Simulation summary

According to DFT-r2SCAN, marcasite FeS2 (Pnnm) has a heat of formation of -0.52 eV/atom. When it is measured, the formation enthalpy is -169.4 kJ/mol, or -0.5852 eV/atom (marcasite, 298 K). According to DFT-r2SCAN, Mg5Ti2Nb2C3O6 (P-3m1) has a heat of formation of -2.21 eV/atom. At the DFT-r2SCAN level, CsMgWN3 (C2221) shows a heat of formation of -0.43 eV/atom. At the DFT-r2SCAN level, RuIrSiP (P21/c) shows a heat of formation of -0.62 eV/atom. At the DFT-r2SCAN level, Y2AlIrW2O12 (P2_1) shows a heat of formation of -2.73 eV/atom. According to r2SCANh, Y8AuIn7O24 (P-1) has a heat of formation of -2.70 eV/atom. According to DFT-r2SCAN, Sn9Bi6OSe2 (Cm) has a heat of formation of -0.11 eV/atom. According to r2SCAN+rVV10, Li7BiS2 (I4_1md) has a heat of formation of -1.11 eV/atom. At the DFT-r2SCAN level, Ti2Si3Se (Cmcm) shows a heat of formation of -0.61 eV/atom. According to DFT-r2SCAN, Zr2CO (R-3m) has a heat of formation of -1.97 eV/atom. At the DFT-r2SCAN level, Na2Tl5Ag3Mg2Hg2S14 (P21) shows a heat of formation of -0.55 eV/atom. At the HSEsol level, Bi2Sb2F15 (P1) shows a heat of formation of -2.41 eV/atom. According to DFT-PBEsol, Sc2Tc3Ga (P6_3/mmc) has a heat of formation of -0.40 eV/atom. At the DFT-r2SCAN level, HfTaC2 (I4_1/amd) shows a heat of formation of -0.92 eV/atom. At the DFT-r2SCAN level, MgAl2SbAsSe4 (P3m1) shows a heat of formation of -0.88 eV/atom. According to DFT-r2SCAN, LiB4 (I-42m) has a heat of formation of 0.19 eV/atom. According to DFT-r2SCAN, AgNiAlCl6 (R3) has a heat of formation of -1.26 eV/atom. According to DFT-r2SCAN, BiGeTaO6 (P312) has a heat of formation of -2.16 eV/atom. At the r2SCAN+rVV10 level, KBaCdPTe (Cmc21) shows a heat of formation of -1.01 eV/atom. At the DFT-PBEsol level, Li3Cu (Fm-3m) shows a heat of formation of 0.05 eV/atom. At the DFT-r2SCAN level, CsCuThSeS2 (Cmcm) shows a heat of formation of -1.66 eV/atom. According to r2SCAN+rVV10, NiNb6S14 (R3) has a heat of formation of -1.07 eV/atom. According to r2SCAN+rVV10, Na3MgP2O6N (C2221) has a heat of formation of -2.33 eV/atom. According to r2SCANh, LiMg5Nb5O17(SO4) (P1) (no spin) has a heat of formation of -2.74 eV/atom. According to r2SCAN+rVV10, KNiVS4 (P4_2/mnm) has a heat of formation of -0.97 eV/atom. At the DFT-r2SCAN level, GaTe (R3m) shows a heat of formation of -0.44 eV/atom. In the lab, GaTe (C2/m) shows a formation enthalpy of -78 kJ/mol (298 K, calorimetry). According to r2SCAN+rVV10, Sc3RhS6 (R3) has a heat of formation of -1.71 eV/atom. At the DFT-r2SCAN level, LiAu7 (I4/mmm) shows a heat of formation of -0.18 eV/atom. At the DFT-r2SCAN level, Rb2CdO2 (C2/c) shows a heat of formation of -1.24 eV/atom. According to DFT-r2SCAN, CuIr8O18 (P2/m) has a heat of formation of -0.87 eV/atom. At the r2SCAN+rVV10 level, RhIn2Ga (P42/mnm) shows a heat of formation of -0.39 eV/atom. At the DFT-r2SCAN level, In3Zr6N4 (P63/mmc) shows a heat of formation of -1.30 eV/atom.